{"formula": "RuAl2", "sg": "I4/mmm", "case": "+1% uniaxial strain along [110]", "xc": "r2SCAN meta-GGA", "reflectance at 589 nm [%]": 42.67, "refractive index at 589 nm": 4.576, "extinction coefficient at 589 nm": 0.915, "refractive index at 193 nm": 2.311, "extinction coefficient at 193 nm": 2.510}
{"formula": "YO2", "sg": "P42/mnm", "xc": "r2SCAN meta-GGA", "reflectance at 589 nm [%]": 61.41, "refractive index at 589 nm": 0.341, "extinction coefficient at 589 nm": 1.317, "refractive index at 193 nm": 2.020, "extinction coefficient at 193 nm": 0.035}
{"formula": "Ni2Cu4SnSb7", "sg": "Pm", "xc": "r2SCAN meta-GGA", "formation energy [eV/atom]": 0.03}
{"formula": "Zr-Pd-In compound ZrPd2In", "sg": "P4/mmm", "xc": "GGA-PBEsol", "density of states within about 0.2 eV of the Fermi level [states/eV per atom]": 0.602, "mean Fermi velocity [10⁵ m/s]": 3.690, "shear modulus (Hill average) [GPa]": 33.51, "Young's modulus (Hill average) [GPa]": 92.42, "elastic constant C11 [GPa]": 159.5, "elastic constant C12 [GPa]": 129.5}
{"formula": "ScNb4Fe5", "sg": "P4/mmm", "case": "+2.4% uniaxial strain along [100]", "xc": "r2SCAN meta-GGA", "net magnetic moment [μB/atom]": 0.37}
{"formula": "Ba-Ca-Pb compound BaCaPb", "sg": "Pnma", "xc": "DFT-LDA", "computed smallest direct gap [eV]": 0.301}
{"formula": "dysprosium platinum silicide (Dy2Pt5Si2)", "sg": "P4/mmm", "xc": "PET-OMat-S (machine-learned potential)", "lowest optical phonon at the zone centre (negative if imaginary) [cm⁻¹]": 67.80}
{"formula": "Cr2B", "sg": "I4/mcm", "case": "+1% uniaxial strain along [001]", "xc": "HSE06 hybrid DFT", "density of states within about 0.2 eV of the Fermi level [states/eV per atom]": 0.380, "energy relative to the unstrained cell [meV/atom]": 1.341, "uniaxial stress, positive in tension [GPa]": 4.325}